Computed values

- ZrSnS3 (Pnma): r2SCAN + spin-orbit coupling SOC-induced valence-band spin splitting 0.00 meV, coefficient α of the SOC-induced valence-band spin splitting 0.00 eV Å, spin splitting Δ$_{CB}$ 0.00 meV, spin-splitting coefficient α for conduction electrons 0.00 eV Å
- C$_2$H$_4$CdCl$_2$N$_4$ (P2$_1$/c): r2SCAN + spin-orbit coupling SOC-induced valence-band spin splitting 0.00 meV, coefficient α of the SOC-induced valence-band spin splitting 0.00 eV Å, spin splitting Δ$_{CB}$ 0.00 meV, spin-splitting coefficient α for conduction electrons 0.00 eV Å
- C16H10BrF3N2O (P-1): r2SCAN + spin-orbit coupling SOC-induced valence-band spin splitting 0.00 meV, coefficient α of the SOC-induced valence-band spin splitting 0.00 eV Å, spin splitting Δ$_{CB}$ 0.00 meV, spin-splitting coefficient α for conduction electrons 0.00 eV Å
- ordered Ba$_{0.5}$Ca$_{0.5}$InCl$_3$ (R3): r2SCAN + spin-orbit coupling SOC-induced valence-band spin splitting 0.00 meV, spin splitting Δ$_{CB}$ 38 meV, spin-splitting coefficient α for conduction electrons 0.25 eV Å
- CdYKBr$_6$ (P$\bar{3}$1c): r2SCAN + spin-orbit coupling SOC-induced valence-band spin splitting 0.00 meV, coefficient α of the SOC-induced valence-band spin splitting 0.00 eV Å, spin splitting Δ$_{CB}$ 0.00 meV, spin-splitting coefficient α for conduction electrons 0.00 eV Å
- C$_{15}$H$_{20}$Cl$_2$N$_2$Ru (P$\bar{1}$): r2SCAN + spin-orbit coupling SOC-induced valence-band spin splitting 0.00 meV, coefficient α of the SOC-induced valence-band spin splitting 0.00 eV Å, spin splitting Δ$_{CB}$ 0.00 meV, spin-splitting coefficient α for conduction electrons 0.00 eV Å
- La$_3$SiN$_4$F (Pnma): r2SCAN + spin-orbit coupling SOC-induced valence-band spin splitting 0.00 meV, coefficient α of the SOC-induced valence-band spin splitting 0.00 eV Å, spin splitting Δ$_{CB}$ 0.00 meV, spin-splitting coefficient α for conduction electrons 0.00 eV Å
- C$_5$H$_6$N$_3$NaO$_7$ (P2$_1$/m): r2SCAN + spin-orbit coupling SOC-induced valence-band spin splitting 0.00 meV, coefficient α of the SOC-induced valence-band spin splitting 0.00 eV Å, spin splitting Δ$_{CB}$ 0.00 meV, spin-splitting coefficient α for conduction electrons 0.00 eV Å
- KHg(CN)2I (Cmcm): r2SCAN + spin-orbit coupling SOC-induced valence-band spin splitting 0.00 meV, coefficient α of the SOC-induced valence-band spin splitting 0.00 eV Å, spin splitting Δ$_{CB}$ 0.00 meV, spin-splitting coefficient α for conduction electrons 0.00 eV Å
- TeO$_2$F$_2$ (P4/mmm): r2SCAN + spin-orbit coupling SOC-induced valence-band spin splitting 0.00 meV, coefficient α of the SOC-induced valence-band spin splitting 0.00 eV Å, spin splitting Δ$_{CB}$ 0.00 meV, spin-splitting coefficient α for conduction electrons 0.00 eV Å
- PtSr$_2$O$_4$ (Cmce): r2SCAN + spin-orbit coupling SOC-induced valence-band spin splitting 0.00 meV, coefficient α of the SOC-induced valence-band spin splitting 0.00 eV Å, spin splitting Δ$_{CB}$ 0.00 meV, spin-splitting coefficient α for conduction electrons 0.00 eV Å
- Pt$_2$Tl$_2$O$_7$ pyrochlore: r2SCAN + spin-orbit coupling SOC-induced valence-band spin splitting 0.00 meV, coefficient α of the SOC-induced valence-band spin splitting 0.00 eV Å, spin splitting Δ$_{CB}$ 0.00 meV, spin-splitting coefficient α for conduction electrons 0.00 eV Å
- Cs3KHg2H8 (P-3m1): r2SCAN + spin-orbit coupling SOC-induced valence-band spin splitting 0.00 meV, coefficient α of the SOC-induced valence-band spin splitting 0.00 eV Å, spin splitting Δ$_{CB}$ 0.00 meV, spin-splitting coefficient α for conduction electrons 0.00 eV Å
- FrAg3O2 (P-3m1): r2SCAN + spin-orbit coupling SOC-induced valence-band spin splitting 0.00 meV, coefficient α of the SOC-induced valence-band spin splitting 0.00 eV Å, spin splitting Δ$_{CB}$ 0.00 meV, spin-splitting coefficient α for conduction electrons 0.00 eV Å
- W2O3(PO4)2 (P21/m): r2SCAN + spin-orbit coupling SOC-induced valence-band spin splitting 0.00 meV, coefficient α of the SOC-induced valence-band spin splitting 0.00 eV Å, spin splitting Δ$_{CB}$ 0.00 meV, spin-splitting coefficient α for conduction electrons 0.00 eV Å
- ZnTlNaF$_6$ (P$\bar{3}$1c): r2SCAN + spin-orbit coupling SOC-induced valence-band spin splitting 0.00 meV, coefficient α of the SOC-induced valence-band spin splitting 0.00 eV Å, spin splitting Δ$_{CB}$ 0.00 meV, spin-splitting coefficient α for conduction electrons 0.00 eV Å
- AgBaSF (P4/nmm): r2SCAN + spin-orbit coupling SOC-induced valence-band spin splitting 0.00 meV, coefficient α of the SOC-induced valence-band spin splitting 0.00 eV Å, spin splitting Δ$_{CB}$ 0.00 meV, spin-splitting coefficient α for conduction electrons 0.00 eV Å
- PbSnV2O8 (C2/m): r2SCAN + spin-orbit coupling SOC-induced valence-band spin splitting 0.00 meV, coefficient α of the SOC-induced valence-band spin splitting 0.00 eV Å, spin splitting Δ$_{CB}$ 0.00 meV, spin-splitting coefficient α for conduction electrons 0.00 eV Å
- Y$_2$Te$_2$S (Ibam): r2SCAN + spin-orbit coupling SOC-induced valence-band spin splitting 0.00 meV, coefficient α of the SOC-induced valence-band spin splitting 0.00 eV Å, spin splitting Δ$_{CB}$ 0.00 meV, spin-splitting coefficient α for conduction electrons 0.00 eV Å
- Cu2ZrSe2S (C2/m): r2SCAN + spin-orbit coupling SOC-induced valence-band spin splitting 0.00 meV, coefficient α of the SOC-induced valence-band spin splitting 0.00 eV Å, spin splitting Δ$_{CB}$ 0.00 meV, spin-splitting coefficient α for conduction electrons 0.00 eV Å
- Bi$_2$MoO$_{10}$Te$_2$ (C2/c): r2SCAN + spin-orbit coupling SOC-induced valence-band spin splitting 0.00 meV, coefficient α of the SOC-induced valence-band spin splitting 0.00 eV Å, spin splitting Δ$_{CB}$ 0.00 meV, spin-splitting coefficient α for conduction electrons 0.00 eV Å
- C$_{14}$H$_8$I$_2$N$_4$ (P2$_1$/c): r2SCAN + spin-orbit coupling SOC-induced valence-band spin splitting 0.00 meV, coefficient α of the SOC-induced valence-band spin splitting 0.00 eV Å, spin splitting Δ$_{CB}$ 0.00 meV, spin-splitting coefficient α for conduction electrons 0.00 eV Å
- C$_{13}$H$_{12}$N$_2$O$_4$ (P2$_1$): r2SCAN + spin-orbit coupling SOC-induced valence-band spin splitting 0.00 meV, spin splitting Δ$_{CB}$ 0.00 meV
- KCaIBr2 (Cmcm): r2SCAN + spin-orbit coupling SOC-induced valence-band spin splitting 0.00 meV, coefficient α of the SOC-induced valence-band spin splitting 0.00 eV Å, spin splitting Δ$_{CB}$ 0.00 meV, spin-splitting coefficient α for conduction electrons 0.00 eV Å
- TiBa$_2$S$_4$ (Pnma): r2SCAN + spin-orbit coupling SOC-induced valence-band spin splitting 0.00 meV, coefficient α of the SOC-induced valence-band spin splitting 0.00 eV Å, spin splitting Δ$_{CB}$ 0.00 meV, spin-splitting coefficient α for conduction electrons 0.00 eV Å
- C26H18Cl6N2O2 (P-1): r2SCAN + spin-orbit coupling SOC-induced valence-band spin splitting 0.00 meV, coefficient α of the SOC-induced valence-band spin splitting 0.00 eV Å, spin splitting Δ$_{CB}$ 0.00 meV, spin-splitting coefficient α for conduction electrons 0.00 eV Å
- Cs2Cu2HfTe4 (C222): r2SCAN + spin-orbit coupling SOC-induced valence-band spin splitting 13 meV, coefficient α of the SOC-induced valence-band spin splitting 0.15 eV Å, spin splitting Δ$_{CB}$ 0.00 meV, spin-splitting coefficient α for conduction electrons 0.14 eV Å
- Sn$_4$AlSb$_5$ (R3m): r2SCAN + spin-orbit coupling SOC-induced valence-band spin splitting 50 meV, spin splitting Δ$_{CB}$ 0.00 meV, spin-splitting coefficient α for conduction electrons 0.17 eV Å
- antifluorite Rb2Te (Fm-3m): r2SCAN + spin-orbit coupling SOC-induced valence-band spin splitting 0.00 meV, coefficient α of the SOC-induced valence-band spin splitting 0.00 eV Å, spin splitting Δ$_{CB}$ 0.00 meV, spin-splitting coefficient α for conduction electrons 0.00 eV Å
- CaNa$_2$F$_4$ (I4$_1$/amd): r2SCAN + spin-orbit coupling SOC-induced valence-band spin splitting 0.00 meV, coefficient α of the SOC-induced valence-band spin splitting 0.00 eV Å, spin splitting Δ$_{CB}$ 0.00 meV, spin-splitting coefficient α for conduction electrons 0.00 eV Å
- LuRbCs$_2$F$_6$ (Fm$\bar{3}$m): r2SCAN + spin-orbit coupling SOC-induced valence-band spin splitting 0.00 meV, coefficient α of the SOC-induced valence-band spin splitting 0.00 eV Å, spin splitting Δ$_{CB}$ 0.00 meV, spin-splitting coefficient α for conduction electrons 0.00 eV Å
- C12H8N2O7S (Cc): r2SCAN + spin-orbit coupling SOC-induced valence-band spin splitting 0.00 meV, spin splitting Δ$_{CB}$ 0.00 meV